DFT results

Calculations on YSeH (P-6m2) (+0.8% uniaxial strain along [11-20]) with revPBE yield a calculated direct gap E_g,dir of 1.880 eV.